DFT results

| Formula | Symmetry | System | Functional | Remark | Result | observed |
|---|---|---|---|---|---|---|
| CaTlBr$_{3}$ | - | two-dimensional (2D) nanosheet | HISS | - | EA 2.37 eV | - |
| Hf$_{4}$AuC$_{2}$P | P-6m2, no. 187 | (11-20) slab, 8.3 Å slab | DFT-PBEsol | - | WF 3.81 eV | - |
| Ba$_{3}$PbO$_{4}$ | Amm2, no. 38 | - | rSCAN | doubtful: it includes the strain energy of another functional's geometry | PbO–BaO mixing energy (Pbcm endmembers as reference) -28.25 meV/atom | - |
| MgCu$_{2}$SnTe$_{4}$ | I-42m, no. 121 | Bi atom occupying a Sn lattice site (BiSn), 1/4 substitution | PBEsol+U | - | computed E$_{gap}$ (HOMO-LUMO) 0.000 eV | - |
| Ti5Co6Zn | Immm | (001) surface, 18.6 Å film | PET-OMat-S (machine-learned potential) | - | surface energy σ 2.00 J m-2 | - |
| Ca$_{2}$Pt$_{5}$P$_{2}$ | P4/mmm, no. 123 | Y atom occupying a Ca lattice site (YCa) (16-fold site), 1/8 substitution | DFT-HSE06 | - | D(E) averaged from about 0.4 eV below to about 0.4 eV above E$_{F}$ 0.221 states/eV per atom | - |
| RuRh2Ga3 | P-3m1 | neutral Ga vacancy (next to 7 Rh and 1 Ru), 36-atom cell, from the pure elements | PET-MAD-S 1.6 (machine-learned potential) | - | E$_{form}$ 2.10 eV | - |
| CaPt$_{4}$Si$_{2}$ | P4$_{2}$/mnm, no. 136 | neutral Si interstitial (Si$_{i}$), supercell size: 28 atoms | OFR2 | - | D(E) averaged from about 0.4 eV below to about 0.4 eV above E$_{F}$ 0.354 states/eV per atom | - |
| LaZrNbN$_{3}$ | P2$_{1}$/m, no. 11 | (1 0 0) slab, 11.2 Å slab | r2SCAN+SOC | doubtful: it includes the strain energy of another functional's geometry | surface energy σ 2.21 J m-2 | - |
| Sr$_{2}$AuIn$_{6}$ | P-3, no. 147 | neutral Sr vacancy (VSr), supercell size: 27 atoms | DFT-HSE06 | - | D(E) averaged from about 0.4 eV below to about 0.4 eV above E$_{F}$ 0.421 states/eV per atom | - |
| SnGe2SiTe5S3 | P1 | - | DFT-r2SCAN | - | electron effective mass m* 0.48 mₑ | - |
| Ti$_{2}$ZnN | Cmcm, no. 63 | (0 0 1) slab, 4.1 Å slab | DFT (LDA) | - | WF 3.31 eV | - |
| MgNbCo$_{2}$ | Fm-3m, no. 225 | (1 1 0) slab, 10.6 Å slab | r2SCAN+rVV10 | - | WF 4.38 eV | - |
| Ti4ZnN2 | Cmcm | - | DFT-r2SCAN | - | lattice constant a 3.080 angstrom; b-axis lattice constant 10.35 angstrom; length of lattice vector c 10.77 angstrom | - |
| HfWN | P3m1, no. 156 | (11-20) slab, 6.2 Å slab | MS1 | - | computed E$_{gap}$ 0.00 eV | - |
| MgHf$_{2}$S$_{4}$ | C2/m, no. 12 | (0 0 1) slab, 16.4 Å slab | mBEEF | - | WF 5.30 eV | - |
| BaSr2Au3O6 | C2/m | - | DFT-r2SCAN | - | D(E) averaged from about 0.4 eV below to about 0.4 eV above E$_{F}$ 1.125 states/eV per atom; BaAuO$_{2}$–SrAuO$_{2}$ mixing energy (R-3m endmembers as reference) 2.221 meV/atom | - |
| B$_{4}$PAs$_{2}$Sb | Cm, no. 8 | Te atom occupying an As lattice site (TeAs) (site 1 of 2), 1/12 substitution | PET-OMAD-S (machine-learned potential) | - | ΔE$_{sub}$ 1.48 eV | - |
| HfGeO4 | I41/a | La substituting for Hf, 1 in 4 | DFT-r2SCAN | - | cell spin magnetic moment 1 Bohr magnetons; maximum local spin moment 0.229 Bohr magnetons | - |
| Cu$_{2}$SiS$_{3}$ | Cmc2$_{1}$, no. 36 | Co atom occupying a Si lattice site (CoSi), 25% Co substitution | DFT-HSE06 | doubtful: the moment doesn't fit the electron count, so bands are partly filled on this k-mesh | computed largest eigenvalue gap in the neighborhood of the Fermi level 1.602 eV; computed E$_{gap}$ (HOMO-LUMO) 0.000 eV; cell spin magnetic moment 1.251 Bohr magnetons; maximum local spin moment 2.256 Bohr magnetons | undoped Cu2SiS3 (phase not stated): band gap 2.56 eV |
| FeSi2 | P4/mmm | Sb substituting for Fe, 1 in 8 | PBEsol+DMFT | - | largest persistent d-electron local moment in the paramagnet 0.489 Bohr magnetons; maximum equal-time d-shell moment 1.662 Bohr magnetons | - |
| ZrNiGe half-Heusler | - | - | DFT-r2SCAN | - | hole conductivity effective mass (directional harmonic mean) 0.537 mₑ | - |
| VMo$_{2}$NbS$_{8}$ | Cm, no. 8 | - | BEEF-vdW | - | D(E) averaged from about 0.4 eV below to about 0.4 eV above E$_{F}$ 0.549 states/eV per atom | - |
| Ba2TiFeO6 | Fm-3m | - | DFT-PBEsol | doubtful: the cells may be in different spin or electronic states, so their differences needn't come from the stated change | maximum local spin moment 1.622 Bohr magnetons | - |